Calculated properties

r2SCAN+rVV10 run on acetic acid adsorbed on TiN(111), with a full layer of O in the places of the next N, and H on one O in three, non-dissociative adsorption, θ = 1.08 nm⁻² (remark: not checked against measurements; an idealized termination) finished: adsorption energy (negative if bound) = -0.97 eV
PBE0-D3(BJ) run on gaseous CF finished: C-F distance (centre to ligand) = 1.269 Å, intrinsic atomic orbital charge on the central C = 0.14 e, Bader charge on the central C = 0.68 e
DFT (LDA) run on monoclinic P21/c ZrO₂ with 12.5% cation-site Y doping and 3.12% of O sites vacant for charge compensation, film constrained in plane to the (001) net of the polar phase, biaxially strained by +2%, own lowest-energy orientation, alloy modeled by one Zr₂₈Y₄O₆₂ SQS (remark: not checked against measurements) finished: shortest edge of the pseudocubic cell = 5.139 Å, middle edge of the pseudocubic cell = 5.157 Å, longest edge of the pseudocubic cell = 5.324 Å
optB88-vdW//rev-vdW-DF2 run on CH3CHCHC(CH3)O adsorbed on Al/Rh-terminated RhAl(110) (remark: the same calculation in rev-vdW-DF2 missed its lab check on binding energies) finished: harmonic free energy of adsorption at 10 Pa (200 °C) = -0.24 eV, harmonic free energy of adsorption at 10 Pa (300 °C) = 0.07 eV, harmonic free energy of adsorption at 10 Pa (400 °C) = 0.37 eV
DFT-r2SCAN run on Al at the Σ11 (332)[11̄0] STGB in bcc Mo, 0.93 nm² per solute atom (remark: this method missed its lab check) finished: segregation energy from a substitutional site in bulk Mo (negative if bound) (most stable site) = -0.19 eV
r2SCAN ΔSCF on r2SCAN+rVV10 geometries run on clean monoclinic HfO₂(1̄11) surface, F atom (bonded to W; one of 4 alike) of intact adsorbed WF6, 0.76 nm⁻² coverage (remark: its lab check passed, but had no case like this; at best metastable, as a reacted form is lower) finished: core-level F 1s binding energy (from the vacuum level of the adsorbate-free surface, calibrated to one measured line) = 690.38 eV
rev-vdW-DF2 run on adsorbed CCHCHO on Co(0001) finished: shortest bond from adsorbate C to surface Co = 1.84 Å, shortest bond from adsorbate O to surface Co = 1.95 Å, longest C-C bond length within the adsorbate = 1.42 Å, longest C-H bond length within the adsorbate = 1.10 Å, C-O bond length within the adsorbate = 1.27 Å
r2SCAN+rVV10 run on β-Si₃N₄(0001) slab carrying 6.0 OH and 6.0 NH surface groups per nm², tris(acetylacetonato)ruthenium adsorbed, lateral cell area: 1.50 nm² (remark: not checked against measurements; a lower, reacted state exists; the slab has a lower form) finished: molecular adsorption energy (negative if bound) = -0.98 eV
rev-vdW-DF2//r2SCAN+rVV10 run on clean W(110), (diisopropylamino)silane adsorbed on a full inhibitor layer of butanethiol (bound by BuSH → C4H9* + S* + ½ H2; 2.7 per nm²), lateral cell area: 1.48 nm² (remark: not checked against measurements; the inhibitors move aside, over an unknown barrier) finished: molecular adsorption energy (negative if bound) = -1.18 eV
r2SCAN-D4//ωB97X-D3(BJ) run on gas-phase dissociative electron attachment e⁻ + MoCl4(NEt2) → MoCl3(NEt2) + Cl⁻ (remark: not checked against measurements) finished: thermochemical threshold energy at 0 K = -0.99 eV
r2SCAN-D4/SMD//B3LYP-D4 with no outer waters run on aqueous conversion of [Pb(NO3)(OH)(H2O)2] (roughly square pyramidal, singlet, ligand bound by 2 O) to [Pb(NO3)(OH)(H2O)] (seesaw, singlet, ligand bound by 2 O), balanced by liquid water; ligand, in any protonation state: nitrate (remark: not checked against measurements) finished: standard Gibbs energy change at 25 °C = -4.6 kJ/mol
transition-state theory on r2SCAN+rVV10 run on amorphous Si₄₆N₃₂C₂₆H₂₈ (SiCN:H, [H] = 21 at.%), reaction Si-C + HF → Si-F + H-C of one molecule with one Si-C bond, attack at Si in 4-fold C coordination, breaking a typical 1.88 Å bond to C, which has 1 H and 3 Si nearest neighbors and bond angles of 92°, 113° and 137° with that bond (remark: not checked against measurements; the glass is a bond-switching model; this glass's gap and easiest reactions may be those of defects; may be several orders of magnitude too high; the highest of 2 saddles; no tunnelling or back reaction) finished: log10 of the rate constant in s⁻¹ (once the molecule is beside the bond, 25 °C) = -3.3, log10 of the rate per bond in s⁻¹ (in equilibrium with the gas at 1 bar, 25 °C) = -8.4